Calculated properties

ωB97M-V//ωB97X-D3(BJ) run on gaseous Ru(SiCl2F)F4 (remark: a species has a lower, rearranged form) finished: ground-state spin multiplicity = 4
HSE06-D3(BJ)//r²SCAN+rVV10 run on MgF2(110), reaction Mg* + THF(g) → Mg(THF)* at a top Mg atom (originally bonded to 5 F), 1.58 nm² cell (remark: not checked against measurements) finished: reaction energy of the ligand's uptake = -1.39 eV
RPBE ΔSCF on r²SCAN+rVV10 geometries run on pristine Cu(111), surface Cu atom (bonded to 9 Cu, and to I and In of the adsorbate; level with the adsorbate-free surface's top heavy atom) beside reacted InI3 (split into In (on Cu) and 3 × I (on Cu)), coverage = 1.14/nm2 (remark: its lab check passed, but had no case like this; other products may be lower) finished: core-level Cu 2p3/2 binding energy (from the Fermi level, calibrated to one measured line) = 932.82 eV, core-level Cu 2p3/2 binding-energy shift (relative to the substrate's own line) = 0.00 eV
r2SCAN run on amorphous In-Ga-O with In:Ga = 1:2, O atom (bonded to 3 In and 1 Ga; 3.81 Å from the defect) at an O vacancy (charge 0; the missing O was bonded to 3 Ga; nearest metals Ga at 1.5 Å, Ga at 1.5 Å, Ga at 2.4 Å, Ga at 3.0 Å and Ga at 3.0 Å) (remark: such values missed their lab check; a learned potential made the glass; the sign means little, as η is near 1) finished: quadrupole coupling C_Q of ¹⁷O = 1.80 MHz, field-gradient asymmetry η = 0.96
DD-PBE0 on HSE06 geometries run on hafnon (hafnium(IV) silicate), defect pair of substitutional boron on the silicon site and an oxygen vacancy (BSi–VO), charge 0, spin 1/2, about Cs symmetry, nucleus: Hf with 8 O at 2.12 to 2.29 Å, 6.58 Å from the atom with the most spin finished: net spin on the atom (in its Voronoi cell) = 0.003 electrons
HISS run on HfZrO4 (hafnium zirconate) (Pc, #7), substitutional fluorine on the oxygen site (FO), O position, neighbour shell 1 Hf + 2 Zr averaging 2.11 Å, spin moment 1 μB at q = 0, 0 μB at q = -1 (remark: the host also self-traps holes; such values missed their lab check) finished: vertical emission energy if radiative (hole capture at charge -1) = 4.75 eV
ωB97M-V//ωB97X-D3(BJ) run on Nb(tBu)Cl4 + e⁻ → NbCl4⁻ + •C(CH3)3 (DEA, gas phase) (remark: not checked against measurements) finished: thermochemical threshold energy at 0 K = -1.58 eV
r2SCAN run on amorphous oxide with a metal composition of In:Ga:Zn = 3:1:1, O atom (bonded to 3 In; 2.64 Å from the defect) at interstitial H (charge -1; as H on metal; nearest metals Zn at 1.7 Å, In at 1.8 Å, Zn at 2.8 Å, Ga at 3.1 Å and In at 3.2 Å) (remark: such values missed their lab check; a learned potential made the glass; usually not the lowest form at this charge) finished: quadrupole coupling C_Q of ¹⁷O = 5.65 MHz, field-gradient asymmetry η = 0.71
r2SCAN run on tetragonal TiTaN2 (I4_1/amd, #141), V_Ta–O complex, O next to 1 Ti, 2 Ta and 3 N, one Ti moved from its own site to an Ta site (remark: the real crystal is probably full of vacancies, unlike this ideal one; rough, from a coarse k-mesh) finished: relaxation volume = 2.8 Å³
rev-vdW-DF2//r²SCAN+rVV10 run on α-cristobalite SiO2(101) with a single-silanol surface concentration of 4.9 × 10¹⁴ cm⁻², reaction O-H* + SnI4 → O-SnI3* + HI (first ligand exchange), periodic cell with a 1.63 nm² cross section (remark: r2SCAN+rVV10 missed its lab check on barriers) finished: activation barrier (from the adsorbed state) = 1.11 eV, transition-state energy (relative to the separated reactants) = 0.46 eV, reverse barrier (from the adsorbed products) = 0.35 eV, overall barrier (largest rise from any state to a later one, desorption included) = 1.13 eV
PBE0-D3(BJ)//ωB97X-D3(BJ) run on gas-phase silylation reaction GaF3 + SiHCl3 → Ga(SiCl3)F2 + HF (remark: not checked against measurements) finished: reaction enthalpy at 298 K = 35.3 kJ/mol
r²SCAN+rVV10 run on pristine GaN(10-10), surface Ga atom (bonded to 3 N, and to C of the adsorbate; level with the adsorbate-free surface's top heavy atom; one of 2 alike) beside intact adsorbed MgCp2, coverage = 1.01/nm2 (remark: partly dissociated, with a bond stretched by over 18%) finished: shortest bond length Ga-N = 1.85 Å, longest bond length Ga-N = 1.95 Å, bond length Ga-C (to the adsorbate) = 2.27 Å
r2SCAN run on ZnTe (zinc telluride), tellurium–zinc divacancy (VTe–VZn), charge-state-specific ground-state geometry (remark: not checked against measurements) finished: lowest principal value of the elastic dipole (positive if it expands the crystal) (charge 0) = -0.7 eV, middle principal value of the elastic dipole (positive if it expands the crystal) (charge 0) = 1.7 eV, highest principal value of the elastic dipole (positive if it expands the crystal) (charge 0) = 1.7 eV
RPBE//r²SCAN+rVV10 run on fluorinated β-phase Ga2O3(010) with 11.6 F per square nanometre, ligand transfer F* + AlCl(CH3)2 → CH3* + AlFCl(CH3), which hands CH3 to a top Ga atom (originally bonded to 3 F and 2 O), lateral cell area of 1.37 nm² (remark: r2SCAN+rVV10 missed its lab check on barriers; a higher saddle may lie on the way; the saddle covers only a later part of the step; the saddle may be that of another motion; the surface is metastable, as it has a lower form) finished: activation barrier (from the adsorbed state) = 0.07 eV
HSE06+rVV10 on r²SCAN+rVV10 geometries run on one Ca atom on a free-standing octahedral (1T) PtSe2 monolayer missing one Se atom from the upper face and a nearest Se atom from the lower face, landing site, 46 atoms in the sheet supercell finished: highest filled level relative to the vacuum (on the atom's side) = -5.20 eV, lowest empty level relative to the vacuum (on the atom's side) = -4.27 eV
r²SCAN+rVV10 with HSE06 band edges run on triclinic Ge4Se3S (P-1, #2), substitutional calcium on the germanium site (CaGe), ordered alloy, Wyckoff 2i, site coordination 1 S + 2 Se, d_avg = 2.53 Å finished: only stable charge = 0.00 e
LAK ΔSCF on r²SCAN geometries run on amorphous Al2O3 between W(110) electrodes with 6.2 more O per nm², W atom (bonded to 1 H at 1.76 Å and 10 W at 2.62 to 3.21 Å; bonded to the added H; in the electrode's outer plane) at H on O's site (1.5 Å into the amorphous Al2O3 from the electrode's outer plane) in a stack (remark: atoms' shifts narrowly missed their lab check; one small model of the interface; the stack has a lower, rebuilt form; includes a wider rearrangement of the stack; atoms move off their sites) finished: core-level W 4f7/2 binding energy (from the Fermi level, calibrated to one measured line) = 30.53 eV, core-level W 4f binding-energy shift (relative to the mean line inside the electrode without the defect) = -0.66 eV
r²SCAN with semicore states run on amorphous In-Ga-Zn oxide (In:Ga:Zn = 1:3:6), 42 Zn atoms, defect-free, quenched sample 8 (remark: such values missed their lab check; a learned potential made the glass) finished: mean size of the quadrupole coupling C_Q of ⁶⁷Zn (over all) = 24.6 MHz, mean size of the quadrupole coupling C_Q of ⁶⁷Zn (over the 3 bonded to 3 O) = 55.8 MHz, mean size of the quadrupole coupling C_Q of ⁶⁷Zn (over the 36 bonded to 4 O) = 22.2 MHz, mean size of the quadrupole coupling C_Q of ⁶⁷Zn (over the 3 bonded to 5 O) = 21.7 MHz
B2GP-PLYP-D3(BJ)//ωB97X-D3(BJ) run on gas-phase ion-pair formation e⁻ + GeH(NMe2)2 → GeH(NMe2)⁻ + NMe2⁺ (rearranged) + e⁻ (remark: not checked against measurements) finished: thermochemical threshold energy at 0 K = 6.84 eV
RPBE at r²SCAN's lattice run on o-hafnium(IV) oxide (Pca2_1, #29), defect pair of substitutional carbon on the oxygen site and substitutional carbon on the oxygen site (CO–CO), charge +4, at a 4-fold site of O, C1 symmetry, local vibrational mode: the highest of 4, shared by the defect's C and C (remark: its lab check passed, but had no case like this) finished: harmonic wavenumber = 1482 cm-1
optB88-vdW//rev-vdW-DF2 run on reaction Co(CO)3(NO)* → Co(CO)3* + NO* on Co/Si-terminated CoSi(100) precovered with 4.3 I per nm², simulation cell of 1.17 nm² in the surface plane (remark: the same calculation in rev-vdW-DF2 missed its lab check on clean surfaces' barriers; the surface itself rearranges; an adsorbed state may be short-lived) finished: activation barrier from the adsorbed reactant = 0.57 eV
DD-PBE0 on r²SCAN geometries run on interstitial Ir atom in hydrogenated amorphous silicon containing 10 at.% hydrogen, q = 0 e, averaged over the simulation cells (remark: not checked against measurements; a learned potential made the glass; a lower path may be missing; a saddle is unconfirmed) finished: barrier to migrate 10 Å from its lowest site = 2.22 eV
rev-vdW-DF2 run on surface reaction CH3OH(ads) + F(ads) → CH3O(ads) + HF(ads) on Ir(211) bearing 12.8 preadsorbed F per nm², simulation cell of 1.09 nm² in the surface plane (remark: this method missed its lab check on clean surfaces' barriers; the layer rearranges into a higher form than its reference, and a lower one may exist; an adsorbed state may be short-lived; the top lies below the separated reactants or products) finished: reverse activation barrier from the separately adsorbed products = -0.08 eV
transition-state theory on HSE06-D3(BJ)//r²SCAN+rVV10 run on β-Si3N4(0001) with 6.0 NH2 and 6.0 NH per nm², reaction N-Zr(C5H5)(NH2)2* + NH3 → N-Zr(NH2)3* + CpH (co-reactant's ligand exchange; following N-H* + ZrCp(NMe2)3 → N-Zr(C5H5)(NMe2)2* + HNMe2 and then N-Zr(C5H5)(NMe2)2* + NH3 → N-Zr(C5H5)(NH2)(NMe2)* + HNMe2 and then N-Zr(C5H5)(NH2)(NMe2)* + NH3 → N-Zr(C5H5)(NH2)2* + HNMe2; the grafted Zr is bonded to one NH of the surface), 1.50 nm² cell (remark: r2SCAN+rVV10 missed its lab check on barriers; a higher saddle may lie on the way) finished: log10 of the rate constant of crossing the barrier in s⁻¹ (from the adsorbed state, 300 °C) = -2.4, log10 of the rate constant of crossing the barrier in s⁻¹ (from the adsorbed state, 400 °C) = 0.1
RPBE-D3(0) on r²SCAN+rVV10 geometries run on one Si atom on a free-standing h-BN sheet one atomic layer thick with a hole made by removing one six-membered ring, its 6 edge atoms each bearing a single H (remark: barely checked against measurements; a lower state that displaces an atom of the sheet isn't counted) finished: binding energy (at its deepest site, against the free atom, positive if bound) = 1.03 eV, energy relative to an adatom on the pristine sheet (at its deepest site) = -0.37 eV
rev-vdW-DF2 run on Al(CH3O)* → Al* + CH3O* on the Al-terminated Al3Ta(110) surface (remark: this method missed its lab check) finished: activation barrier from the adsorbed reactant = 0.27 eV
r²SCAN+rVV10 run on amorphous phase of As2Se3, reaction As-Se + HF → As-F + H-Se of one molecule with one As-Se bond, in the final state of the reaction at As in 3-fold Se coordination, cleaving a typical 2.4 Å bond to Se that linked 2 As at an angle of 100° (remark: a learned potential made the glass) finished: Bader charge of the attacked As = 0.98 e, Bader charge of the leaving Se = -0.03 e, Bader charge of the molecule's F = -0.71 e, Bader charge of the transferred H = -0.06 e
LAK ΔSCF on r²SCAN geometries run on amorphous oxide with a metal composition of In:Ga:Zn = 4:1:1, metal atom (of those within 4 Å) whose 1s level changes most at an O vacancy (charge +2) (remark: not checked against measurements; a learned potential made the glass; without the cell's charged background, about 0.2 eV higher per unit of positive charge; some sites include a lasting rearrangement of the glass) finished: core-level Zn 2p binding-energy shift (relative to its element's mean in the defect-free film, mean over 7 sites where that is Zn) = 0.24 eV, core-level Zn 2p binding-energy shift (relative to its element's mean in the defect-free film, lowest of 7 sites where that is Zn) = -0.09 eV, core-level Zn 2p binding-energy shift (relative to its element's mean in the defect-free film, highest of 7 sites where that is Zn) = 0.56 eV
HSE06 run on cubic yttrium sesquioxide (Ia-3, #206), defect pair of substitutional nitrogen on the oxygen site and a hydrogen interstitial defect (N_O–H_i), charge +1, spin 1/2, about C1 symmetry, nucleus: Y with 5 O at 2.19 to 2.29 Å, 1 H at 2.43 Å and 1 N at 2.44 Å, 2.44 Å from the atom with the most spin (remark: this charge is never the stable one) finished: net spin on the atom (in its Voronoi cell) = 0.027 electrons, net s spin on the atom (in its PAW sphere) = 0.002 electrons, net p spin on the atom (in its PAW sphere) = 0.035 electrons, net d spin on the atom (in its PAW sphere) = 0.017 electrons, net f spin on the atom (in its PAW sphere) = 0.008 electrons
PBEsol run on InP (indium monophosphide), gallium hopping between interstitial positions, path: the lowest for long-range travel, charge +1 (remark: the same calculation in r2SCAN missed its lab check) finished: migration volume (positive if pressure raises the barrier) = 2.2 Å³, slope of the migration barrier with tensile biaxial strain in the (001) plane = -8 meV/%, slope of the migration barrier with tensile strain under uniaxial stress along [110] (minimum over orientations) = -37 meV/%, slope of the migration barrier with tensile strain under uniaxial stress along [110] (maximum over orientations) = 29 meV/%
r²SCAN-D4/SMD//B3LYP-D4 run on breaking of the Zr-O bond by HCl(aq) in zirconium silicate modeled as the cluster Zr(OH)3-OSi(OH)3, extra explicit H2O: 3, etchant: 1 mol/L, preassociated, pathway: metal binds incoming ligand first (remark: this method missed its lab check; includes the metal's uptake of water; the metal may hold too few waters; forms with a further bridge, which can be much lower, were left out) finished: Gibbs energy of the second transition state relative to the separated reactants (2 H transfers, 25 °C) = -37.7 kJ/mol
r2SCAN run on AlN in the P63mc structure containing 6.7×10²⁰ carbon impurities per cubic centimeter on 1.39% of the aluminum lattice positions, periodic neutral dopants, r2SCAN lattice of the undoped material, dopant site symmetry m, SOC not included (remark: not checked against measurements; another form is close in energy, and other methods may prefer it) finished: shift of the valence band edge on doping (aligned at the host's cores) = 0.028 eV, spectral weight kept by the valence band edge = 86 %, share of the valence band edge on C = 0.0 %, spin splitting of the valence band edge (minority minus majority) = 0.001 eV